Simulation summary

Within DFT-PBE, Cd₂Li₂Pd₇Pt₅ in I-42m is found to have a density of states within about 0.4 eV of the Fermi level of 0.781 states/eV per atom. CdSe₂Zn(11-20) in R3m (slab thickness = 12.6 Å) was studied in DFT (LDA) (remark: doubtful: it includes the strain energy of another functional's geometry), where its surface energy equals 0.4 J/m². GeO₈Si₂Sn in P1 was studied in WC (remark: doubtful: it includes the strain energy of another functional's geometry), where its energy of mixing from SnSi3O8 and SnGe3O8 in the C2 structure equals 3.426 meV/atom. MgO₂Zn(11-20) in P3m1 (slab thickness = 9.8 Å) was studied in WC (remark: doubtful: it includes the strain energy of another functional's geometry), where its surface energy equals 1.2 J/m². Within PET-OMat-S (machine-learned potential), TiP in P63/mmc is found to have a volume of 15 Å³ per atom. O₄Sc₂Zn in Fd-3m was studied in r²SCAN+D3(BJ), where its bulk modulus equals 168 GPa. Within RPBE, PbSi₂(11-20) in P3m1 (slab thickness = 4.2 Å) is found to have an ionization potential of 4.7 eV. A nanosheet of O₂PbSn in P2₁/m (1L) was studied in SevenNet-0 (machine-learned potential) (remark: doubtful: it includes the strain energy of another functional's geometry), where its formation energy equals -1.2 eV per atom.